{"compound": "H interstitial in amorphous InGaZnO4 (cooling rate 3 K/ps)", "system": "168-atom supercell, sample 1", "method": "HSE06 (relaxed in HSE06) + transition-state theory with r2SCAN prefactors", "remark": "a learned potential made the glass; the activation energy is too high, to judge by measurements; corrected for the glass's own relaxation", "log10 of the defect diffusion coefficient in cm²/s for charge state +1 at 100 °C": -18.4, "log10 of the defect diffusion coefficient in cm²/s for charge state +1 at 200 °C": -14.6, "log10 of the defect diffusion coefficient in cm²/s for charge state +1 at 300 °C": -12.2}